Computed values

Within HISS, an O vacancy in amorphous InGaZnO4 of low density (5.24 g/cm³) (mean over samples, Fermi level at the conduction band minimum, against ½O2) (remark: a learned potential made the glass; not checked against measurements) is found to have a lowest formation energy plus long-range migration barrier (charge +2) of 5.10 eV.
An O atom (bonded to 1 In, 1 Ga and 2 Zn; 3.16 Å from the defect) at interstitial H (charge +1; as a hydroxyl; nearest metals In at 2.5 Å, In at 2.7 Å, In at 2.7 Å, In at 2.9 Å and Ga at 2.9 Å) in amorphous In-Ga-Zn-O (In:Ga:Zn = 3:2:1) was studied in LAK on r2SCAN geometries (remark: such values missed their lab check; a learned potential made the glass), where its quadrupole coupling C_Q of ¹⁷O equals -2.43 MHz.
Within r2SCAN+rVV10, the reaction Si2H6(g) + Cl* → SiH3* + SiH3Cl(g) (exchange with a surface group; the two bonds swap partners) at a surface Ge atom on Ge(111):Cl (1.25 nm² slab cell) is found to have a length of the new Si-Ge bond in the product of 2.41 Å.
(Mg, Si)-codoped w-AlN with Mg on 8.33% and Si on 8.33% of cation sites ((0001) film, -2% biaxial strain, one Al40Mg4Si4N48 SQS) was studied in PBEsol (remark: not checked against measurements), where its static permittivity perpendicular to c (at fixed strain) equals 8.16 and its static permittivity along c (at fixed strain) equals 9.61.